First-principles data

Crystal & Symmetry & Functional & Bulk modulus [GPa] \\
\hline
Fe12ThO20 & F23 & r²SCAN+U & 62 \\